tetragonal Cs$_4$RbCuO$_2$S (space group P4/mmm, #123); r²SCAN (remark: doubtful); harmonic average of the effective mass of holes over crystal directions 2.388 m0
orthorhombic TaGe (space group Cmcm, #63), at the lattice parameters of HfGe; HSE06; computed bandgap energy 0.00 eV
trigonal Fr$_3$HBr$_2$ (space group P-3m1, #164); HSE06; computed bandgap energy 3.46 eV
LaCo2Ga (space group R-3m); PBEsol; ΔE$_f$ -0.30 eV/atom
hexagonal V4InSiC2 (space group P-6m2), at the lattice parameters of V4InGaC2; HSE06; computed bandgap energy 0.00 eV
rhombohedral ordered Mg$_{0.75}$Zn$_{0.25}$Se (space group R-3m, #166); PBEsol; single-crystal elastic constant C13 39.63 GPa; single-crystal elastic constant C33 127.7 GPa; single-crystal elastic constant C44 40.65 GPa; ν$_{VRH}$ 0.252; v$_L$ (polycrystal) 5.088 km s⁻¹; polycrystalline transverse sound velocity 2.929 km s⁻¹
rhombohedral Zr$_6$AlC (space group R-3, #148); MACE-MPA-0 (machine-learned potential); G$_{Hill}$ 31.30 GPa; VRH-averaged elastic modulus E 84.53 GPa; single-crystal elastic constant C11 141.6 GPa; single-crystal elastic constant C12 65.48 GPa; single-crystal elastic constant C13 62.69 GPa; single-crystal elastic constant C33 187.0 GPa
monoclinic ordered Mg$_{0.5}$Zn$_{0.25}$Cd$_{0.25}$Se (space group Cm, #8), +3% biaxial strain parallel to (010), zero out-of-plane strain; PBEsol (remark: without LO-TO splitting); highest Γ-point phonon frequency 270 cm^-1
cubic TlZnF$_3$ (space group Pm-3m, #221); PET-MAD-S 1.6 (machine-learned potential); ΔE$_f$ -2.38 eV/atom
triclinic Ba$_4$Y$_3$BiO$_{10}$ (space group P1, #1); r²SCAN (remark: without LO-TO splitting); highest Γ-point phonon frequency 633 cm^-1
Rb5AgO2Te (space group P4/mmm); LAK (remark: doubtful: it includes the strain energy of another functional's geometry); ΔE$_f$ -1.16 eV/atom
tetragonal SrMgAuSi$_2$ (space group I-4m2, #119); PET-OMat-S (machine-learned potential); ΔE$_f$ -0.48 eV/atom
monoclinic Ga$_3$AlNAs$_3$ (space group Cm, #8); PBEsol; mean first-shell distance ⟨R⟩ for the Ga site 2.316 Å
cubic ZrRuZnIn (space group F-43m, #216), at the lattice parameters of ZrCoZnIn; PBEsol; electronic DOS in a window of about ±0.2 eV centered on the Fermi energy 0.794 states/eV per atom; average v$_F$ 3.250 10⁵ m/s; direction-averaged Drude plasma frequency 4.175 eV; directionally averaged resistivity–mean free path product 10.85 10⁻¹⁶ Ω m²
tetragonal Cs$_2$SrCdBi$_2$ (space group P-4m2, #115), at the lattice parameters of Cs$_2$SrMgBi$_2$; HSE06; lowest zone-center optical phonon frequency (negative if imaginary) 38.16 cm^-1
orthorhombic KHO (space group Cmc2$_1$, #36); SOGGA11-X; computed smallest valence-to-conduction band gap at the same k-point 7.453 eV